Simulation summary

F/Cu(111) at a coverage of 9.1 atoms/nm², recoil ejection of Cu from the surface, Cu launched straight out along the surface normal, E_recoil = 5.908 eV, 9×Cu-Cu + 2×Cu-F bonds, 1.33 Å under the highest atom, A = 0.66 nm², T = 0 K, one run; r2SCAN molecular dynamics (remark: may be off, as the trajectory didn't conserve energy well); Cu kinetic energy perpendicular to the surface at 13.79 fs: 5.37 eV; Cu kinetic energy perpendicular to the surface at 25.24 fs: 4.56 eV; Cu kinetic energy perpendicular to the surface at 39.91 fs: 3.98 eV; Cu kinetic energy perpendicular to the surface at 55.65 fs: 3.36 eV; Cu kinetic energy perpendicular to the surface at 70.11 fs: 2.78 eV; Cu kinetic energy perpendicular to the surface at 89.39 fs: 2.08 eV